| compound | space group | system | theory | result |
|---|---|---|---|---|
| Au<sub>3</sub>In<sub>3</sub>Sn<sub>2</sub>(110) surface | Pmm2, no. 25 | 4.8-Å-thick slab | GGA-PBEsol | WF 4.54 eV |
| FePdNi<sub>6</sub> | P-6m2, no. 187 | substitutional Co impurity at the Ni site (Co<sub>Ni</sub>) (site 1 of 2), 1 of 18 replaced | GGA-PBEsol | ΔE<sub>sub</sub> -0.01 eV |